Computed values

1. intermetallic Rh5Sn (space group C2/m), (0 1 0) facet, 5.8 Å thick film: PBEsol calculated band gap 0.00 eV
2. mercury arsenide HgAs2 (space group P-3m1): sX-LDA calculated band gap 0.00 eV
3. Sr4Ca3Zn2 (space group C2/m), (010) surface, 8.5 Å film: HSE06 calculated band gap 0.00 eV
4. intermetallic Mg4Zn3 (space group P63/m): PBEsol+D3(BJ) calculated band gap 0.00 eV
5. intermetallic MgRhPdZn (space group F-43m), (1 1 0) facet, 6.4 Å thick film: HISS+SOC calculated band gap 0.00 eV
6. intermetallic Fe2Pd3Ni (space group C2/m), (1 0 0) facet, 7.9 Å thick film: PBEsol calculated band gap 0.00 eV
7. intermetallic Sc2HfRu3 (space group P4/mmm), (1 0 1) facet, 6.0 Å thick film: HSE06 calculated band gap 0.00 eV
8. Ga2InTe2Se (space group Cm), two-dimensional crystal, 1 ML: PBEsol+D3 calculated band gap 1.34 eV
9. sodium copper zirconium telluride NaCuZrTe3 (space group Pnma): HISS calculated band gap 0.89 eV
10. BeSiAs2 (space group Pmn21): HSE06 calculated band gap 1.00 eV
11. intermetallic PdPtCu5 (space group Cm): HSE06 calculated band gap 0.00 eV
12. intermetallic Ta6VFe (space group I4/mmm), (1 0 0) facet, 6.7 Å thick film: HSE06 calculated band gap 0.00 eV